First-principles data

compound & symmetry & functional & computed least direct gap [eV] \\
\hline
monoclinic Ca₂BiScO₆ & P2₁/c & DFT-HSE06 & 3.85 \\